Calculated properties

- cubic RuV₁₅ (space group Pm3̄m), neutral v_V (site 3 of 4), 32-atom simulation cell, Ru-rich chemical potentials: PET-OMat-S (machine-learned potential) defect formation energy 2.66 eV
- cubic GaNiPdSc (space group F4̄3m), (110) face, slab thickness = 10.9 Å: HSE06 hybrid DFT electronic DOS in a window of about ±0.2 eV centered on the Fermi energy 0.478 states/eV per atom